Computed values

- Mn3FeB4 [Pm]: r²SCAN electronic density of states near the Fermi level (within about 0.4 eV) 0.348 states/eV per atom, degree of spin polarisation around EF -2.99 %, Voigt–Reuss–Hill shear modulus 190.3 GPa, E_VRH 450.8 GPa, maximum atom-resolved spin moment 2.347 μ_B, Poisson's ratio νH in the Hill approximation 0.184
- intermetallic La6AlBi [P4/mmm], neutral lanthanum-site vacancy (next to 4 Bi and 8 La), 32 atoms per supercell: PBEsol electronic density of states near the Fermi level (within about 0.4 eV) 1.236 states/eV per atom